Computed values

| Crystal | Case | Functional | Remark | Decadic logarithm of the 25 °C diffusion constant in m²/s | Decadic logarithm of the 100 °C diffusion constant in m²/s | Decadic logarithm of the 400 °C diffusion constant in m²/s |
|---|---|---|---|---|---|---|
| excess bromine atom in a-Ta<sub>2</sub>N | without quantum tunnelling, averaged across cells | PBEsol + harmonic transition-state theory on rescaled r²SCAN geometries and vibrations | not checked against measurements; a cell of the glass isn't fully settled; the settled glass's own saddles weren't calculated, which makes the barrier unsure; a most stable site has a host atom moved to another place, and a lower one may have been missed; mostly host atoms move at a saddle, so the prefactor is poor; an unconverged hop may be higher; a site's energy may be too low, if the glass itself settled; for H in metallic glasses such barriers are mostly above the measured ones; a learned potential made the glass; may be off by several orders of magnitude | -73.7 | -60.3 | -36.6 |